| formula | case | theory | remark | log10 of the lowest-barrier hop's rate per second (charge +1, the proton moves to another O, at 100 °C) | log10 of the lowest-barrier hop's rate per second (charge +1, the proton moves to another O, at 250 °C) |
|---|---|---|---|---|---|
| interstitial H in amorphous In-Hf-Zn oxide (In:Hf:Zn = 3:1:2) | mean over sites | HSE06 (relaxed in HSE06) + transition-state theory with r2SCAN prefactors | a learned potential made the glass; not checked against measurements | 5.2 | 7.4 |